DFT results

Task: estimate the ωB97M-V//r2SCAN+rVV10 result for the ligand transfer O* + Hhfac → O-H* + hfac*, which hands hfac to a top Si atom (originally bonded to 4 O) on amorphous SiO2 bearing 1.4 free OH groups per nm² (1.45 nm² slab cell) (remark: not checked against measurements; a higher saddle may lie on the way; one patch of a glass that a learned potential made; the barrier may be largely the molecule's release from another site; the site is in a strained three-membered ring; the surface is metastable, as it has a lower form).
Answer: energy barrier from the adsorbed state 1.06 eV, saddle-point energy relative to the separated reactants 0.08 eV and maximum energy climb along the reaction path, from any state to a later one 1.06 eV

Task: estimate the HSE06-D3(BJ)//r2SCAN+rVV10 result for the etch step (*Si)GeI3 → *SiI + GeI2(g) (GeI2 leaving) on Si(111), with one H on each top Si atom (1.15 nm² cell) (remark: r2SCAN+rVV10 missed its lab check on barriers).
Answer: activation energy barrier 1.06 eV